Simulation summary

Within HISS, Ni_La in hexagonal lanthanum oxide (total magnetic moment 4 μB for q = +1 and 3 μB for q = 0) (remark: the same atoms are lower as another defect; the host itself traps this carrier about as well; this method missed its lab check) is found to have a trap level Et − Ev (+1/0) of 1.26 eV and a trap depth Ec − Et (+1/0) of 4.64 eV. Within HSE06 on r²SCAN geometries, an O atom (bonded to 3 Ga; 2.69 Å from the defect) at an O vacancy holding one H (charge +1; as H on metal; the missing O was bonded to 3 Ga; nearest metals Ga at 1.6 Å, Ga at 2.8 Å, Ga at 3.0 Å, Ga at 3.1 Å and Ga at 3.3 Å) in a-Ga2O3 (remark: such values missed their lab check; a learned potential made the glass) is found to have a ¹⁷O quadrupole coupling constant (C_Q) of 5.79 MHz. interstitial hydrogen in amorphous gallium zinc oxide (Ga:Zn = 1:5) (sample average, EF set to the CBM, μ = ½E(H2)) was studied in r²SCAN (remark: a learned potential made the glass; the activation energy is too high, to judge by measurements), where its E_f + Em (lowest formation energy, long-range migration barrier), q = +1 equals 0.16 eV. C_Al in α-alumina (total magnetic moment 1 μB for q = 0 and 0 μB for q = -1) was studied in DD-r²SCAN (remark: it has rearranged away from the named sites; such values missed their lab check), where its photoluminescence linewidth at 0 K for recombination of a conduction-band electron with the defect in charge state 0 equals 0.82 eV and its spectral width of the emission at T = 0 K (h⁺ capture, initial q = -1) equals 0.98 eV. Within r²SCAN, Si diffusion along the coincidence interface of Rh(111) with bcc Ta(110) (6:5 lattice match, 19.5° rotation, strains of -0.4% and -2.4% in Ta) (remark: this method missed its lab check; an idealized interface) is found to have a substitutional silicon energy relative to the most stable silicon state there of 0.00 eV. Ge on P's site in zinc-blende GaP in F-43m (charge 0, spin 1/2, about C1 symmetry, nucleus: Ga with 3 P at 2.36 to 2.37 Å and 1 Ge at 2.38 Å, 2.38 Å from the atom with the most spin) was studied in DD-PBE0 on HSE06 geometries (remark: sensitive to the k-mesh), where its net spin within the atom's Voronoi cell equals 0.002 electrons. Within RPBE//r²SCAN+rVV10, the ligand transfer Cl* + HI → I* + HCl, which hands I to a top Mg atom (originally bonded to 5 Cl) on (10-14) MgCl2 surface (surface unit cell of 1.56 nm²) (remark: not checked against measurements) is found to have an adsorption energy of the reactant in the initial state, negative when bound of 0.03 eV, a ΔE_rxn (separated reactants → separated products) of 0.24 eV and a reaction energy before product desorption, relative to the separated reactants of 0.67 eV. a silicon monovacancy near the interface of Al2O3 with the (001) face of silicon (0.2 Å into the Si from interface 1, the upper (001) face of Si against Al2O3, at a site bonded to 2 O + 2 Si) was studied in r²SCAN (remark: one site in one model; includes a wider rearrangement of the stack; the carrier is trapped on other atoms nearby; its rebonding leaves an atom further out short of a bond; not converged with the cell's size; the same calculation in HSE06 missed its lab check), where its Hubbard U of the defect level, U_eff, with q = -1 as the middle charge state equals -0.34 eV. Within ωB97M-V/SMD//B3LYP-D4, TS2 for Zr–O cleavage in Zr(OH)3-OZr(OH)3 (ZrO2 cluster model) by F⁻ in water (4 further explicit waters, etchant at 1 mol/L, a path on which the metal first binds the new group; at this point: Zr-O breaks) is found to have a Zr-O WBO (bond to leaving group) of 0.10, a central Zr atomic charge (IAO) of 1.74 e and a leaving-oxygen IAO charge of -0.86 e. Intact adsorbed SiH3(NiPr2) on pristine C54 TiSi2(001) (adsorption density 0.64 nm⁻²) was studied in r²SCAN on r²SCAN+rVV10 geometries (remark: the thin slab distorts; the surface is metastable, as it has a lower form; a bond of the surface opens), where its work function of the adsorbate-covered surface equals 3.71 eV. Within HISS + one-dimensional multiphonon theory with HSE06 coupling, Si on Hf's site next to a vacancy of O in HfZrO4 in Pc (on the O site with 2 Hf + 1 Zr neighbours at a mean 2.11 Å, net spin 0 μB at charge 0 and 1 μB at charge -1, in a metastable form at charge -1) (remark: it has rearranged away from the named sites; such values missed their lab check badly, and real capture can be far faster) is found to have an electron-capture cross section of the 0 charge state at 300 K, direct multiphonon process of 5.5e-15 cm². Within r²SCAN+rVV10, the reaction CH3* → CH2* + H* (decomposition of an adsorbed fragment; the group's H moves to a surface Si atom that is bonded to its site, and its C atom bonds to a surface Si atom that is bonded to its site) at neighbouring atoms of two dimers in one row (Si-CH3 and Si-H) on Si(001)-2×1, otherwise clean (2.36 nm² surface cell) is found to have an out-of-plane dipole moment change per cell from the starting surface to the transition state (outward positive) of 0.08 e Å, a q_Hirshfeld(reacting C) at the TS of -0.11 e and a q_Hirshfeld(reacting H) at the TS of 0.00 e.